Calculated properties

| Crystal | Space group | Case | Functional | Remark | Result |
|---|---|---|---|---|---|
| rhombohedral ordered Mg<sub>0.5</sub>Zn<sub>0.5</sub>O | R3m, rhombohedral | -1.2% biaxial strain in the (0001) plane | r²SCAN | - | lattice parameter a 3.189 Å; lattice parameter c 15.85 Å; mass density 4.344 g/cm³; avg. NN distance r<sub>NN</sub> 1.958 Å; minimum first-shell distance around Zn 1.964 Å; longest Zn–X distance (X = first-shell neighbor) 1.973 Å |
| cubic La<sub>2</sub>RuCoO<sub>6</sub> | Fm-3m, cubic | - | PBE | - | density of states within about 0.2 eV of the Fermi energy 0.520 states/eV per atom; spin polarisation near the Fermi level -52.99 %; maximum local spin moment 1.578 Bohr magnetons |
| SbGaSe<sub>2</sub>Te | - | 2D slab, +0.5% biaxial strain in its plane | PBEsol | doubtful | EA 4.38 eV |
| orthorhombic ordered Ga<sub>0.5</sub>Al<sub>0.5</sub>P | Pmc2<sub>1</sub>, orthorhombic | +2.4% uniaxial strain along [001], other dimensions held | PBEsol | - | ε(0) 11.8 |